Calculated properties

Cs2TlTiCl6 in R-3, neutral Tl interstitial, 30-atom cell; r2SCAN50; theoretical energy gap between occupied and unoccupied states: 3.726 eV; total magnetic moment per cell: 4 Bohr magnetons; maximum local spin moment: 1.667 Bohr magnetons
Pb7S4Se3 in #12; GGA-PBEsol; theoretical energy gap between occupied and unoccupied states: 0.171 eV
Pb5SSe2Te2 in #12, neutral missing Te atom (v_Te), 30-atom cell; GGA-PBEsol; theoretical energy gap between occupied and unoccupied states: 0.069 eV
wolframite-type magnesium molybdate, Zr atom occupying a Mg lattice site (Zr_Mg), 1 in 4; DSH; theoretical energy gap between occupied and unoccupied states: 2.176 eV; total magnetic moment per cell: 2 Bohr magnetons; maximum local spin moment: 0.608 Bohr magnetons
Cu2ZnSnS4 (copper zinc tin sulphide) in #82, Si atom occupying a Sn lattice site (Si_Sn), 20% Si; GGA-PBEsol; theoretical energy gap between occupied and unoccupied states: 0.290 eV
Cu3PS2Se2 in #31, Sb atom occupying a Se lattice site (Sb_Se) (site 1 of 2), 1 in 8; GGA-PBEsol (remark: doubtful: the moment doesn't fit the electron count, so bands are partly filled on this k-mesh); theoretical energy gap between occupied and unoccupied states: 0.000 eV
AlGaPSb in #156, neutral Ga-on-P antisite (Ga_P) (site 1 of 3), 48-atom cell; sX-LDA (remark: doubtful: the moment doesn't fit the electron count, so bands are partly filled on this k-mesh); theoretical energy gap between occupied and unoccupied states: 0.000 eV; total magnetic moment per cell: 1 Bohr magnetons; maximum local spin moment: 0.194 Bohr magnetons
ordered Cd0.8Hg0.2Te in #8, neutral Hg-on-Te antisite (Hg_Te) (site 5 of 5), 30-atom cell; LDA (remark: doubtful); theoretical energy gap between occupied and unoccupied states: 0.113 eV
Sn2PtFeNb2 in #122, neutral missing Nb atom (v_Nb), 24-atom cell; r2SCAN+rVV10; theoretical energy gap between occupied and unoccupied states: 0.000 eV
SnGeSi10 in #25, Co atom occupying a Si lattice site (Co_Si) (site 7 of 10), 1 in 20; GFN1-xTB (tight binding); theoretical energy gap between occupied and unoccupied states: 0.000 eV
Cu2HgI4 (cuprous mercuric iodide) in #111; B3PW91; theoretical energy gap between occupied and unoccupied states: 1.702 eV
ScCaAsO in #51, S atom occupying an O lattice site (S_O), 1 in 8; AM05; theoretical energy gap between occupied and unoccupied states: 0.000 eV
Sn2Cd2Pb4AsTe7 in #8, middle pair; LDA; theoretical energy gap between occupied and unoccupied states: 0.000 eV
CoAgF4 in #10, Rh atom occupying a Co lattice site (Rh_Co), 1 in 4; HSE; theoretical energy gap between occupied and unoccupied states: 1.490 eV; total magnetic moment per cell: 4 Bohr magnetons; maximum local spin moment: 3.225 Bohr magnetons
inverse perovskite SnSr3O, K atom occupying a Sr lattice site (K_Sr), 1 in 21; r²SCAN; theoretical energy gap between occupied and unoccupied states: 0.000 eV
Rb3IrO4 in I4/mmm, Cl substituting for O, 25% Cl; HSE; theoretical energy gap between occupied and unoccupied states: 2.388 eV; total magnetic moment per cell: 1 Bohr magnetons; maximum local spin moment: 0.420 Bohr magnetons
ilmenite-type ZnSnO3 in R-3, Co substituting for Zn, 1 in 8; HSE; theoretical energy gap between occupied and unoccupied states: 2.451 eV; total magnetic moment per cell: 3 Bohr magnetons; maximum local spin moment: 2.691 Bohr magnetons
beta-vanadia, Sc atom occupying a vanadium lattice site (Sc_V) (4-fold site), 1 in 8; HSE06+D3(BJ); theoretical energy gap between occupied and unoccupied states: 1.447 eV; total magnetic moment per cell: 2 Bohr magnetons; maximum local spin moment: 0.644 Bohr magnetons
stannite copper cobalt tin selenide, Bi atom occupying a Sn lattice site (Bi_Sn), 1 in 4; HSE (remark: doubtful: the moment doesn't fit the electron count, so bands are partly filled on this k-mesh); theoretical energy gap between occupied and unoccupied states: 0.000 eV; total magnetic moment per cell: 0.500 Bohr magnetons; maximum local spin moment: 2.500 Bohr magnetons
Ga6InAs7 in #8, neutral missing Ga atom (v_Ga) (site 5 of 6), 42-atom cell; HSE (remark: doubtful: the moment doesn't fit the electron count, so bands are partly filled on this k-mesh); theoretical energy gap between occupied and unoccupied states: 0.000 eV; total magnetic moment per cell: 0.500 Bohr magnetons; maximum local spin moment: 0.134 Bohr magnetons
Zn3HgSe2Te2 in #160, As atom occupying a Se lattice site (As_Se) (next to 1 Hg and 3 Zn), 25% As; AM05; theoretical energy gap between occupied and unoccupied states: 0.000 eV
Ga6NP5 in C222, neutral P vacancy (site 2 of 3), 24-atom cell; SCAN+rVV10; theoretical energy gap between occupied and unoccupied states: 0.000 eV
4H-stannic sulfide in #186, Bi atom occupying a S lattice site (Bi_S) (site 2 of 2), 1 in 16; rVV10; theoretical energy gap between occupied and unoccupied states: 0.000 eV
chalcopyrite CdSnAs2 in I-42d, Co substituting for Cd, 1 in 8; N12; theoretical energy gap between occupied and unoccupied states: 0.000 eV
ZnHgCdTe3 in #156; PBEsol+D3(BJ); theoretical energy gap between occupied and unoccupied states: 0.048 eV
ZrHf2S4Se2 in #164, neutral native Zr interstitial (Zr_i), 36-atom cell; r2SCAN+D3(BJ); theoretical energy gap between occupied and unoccupied states: 0.000 eV
Rb3PdF5 in P4/mbm, O substituting for F (next to 4 Rb), 1 in 20; HSE; theoretical energy gap between occupied and unoccupied states: 2.999 eV; total magnetic moment per cell: 1 Bohr magnetons; maximum local spin moment: 0.743 Bohr magnetons
V2CaO5 in #59, Ce atom occupying a vanadium lattice site (Ce_V), 1 in 8; HSE; theoretical energy gap between occupied and unoccupied states: 2.823 eV; total magnetic moment per cell: 1 Bohr magnetons; maximum local spin moment: 0.710 Bohr magnetons
Ti2HfTe6, neutral missing Hf atom (v_Hf) in a sheet, 36-atom cell; r²SCAN; theoretical energy gap between occupied and unoccupied states: 0.000 eV
CuMoO4-III in P-1, Re substituting for Cu, 1 in 4; LC-ωPBE (remark: not the ground state); theoretical energy gap between occupied and unoccupied states: 4.416 eV; total magnetic moment per cell: 2 Bohr magnetons; maximum local spin moment: 1.206 Bohr magnetons
Zn2La2AsSbO2 in #99, Ga atom occupying a Zn lattice site (Ga_Zn), 6.25% Ga; LDA; theoretical energy gap between occupied and unoccupied states: 0.000 eV
ordered PtS0.5Se0.5 in #115, neutral missing S atom (v_S), 32-atom cell; rev-vdW-DF2; theoretical energy gap between occupied and unoccupied states: 0.194 eV